{"compound": "(010) 180° domain wall in orthorhombic Pca21 Hf0.375Zr0.625O2", "system": "tetragonal distortion of opposite sign in the two domains, polar layers at the same height, Pbca locally, 1 random configuration, cell size 168 sites", "method": "r2SCAN on r2SCAN+rVV10 geometries", "remark": "not checked against measurements", "wall energy [mJ/m²]": -19}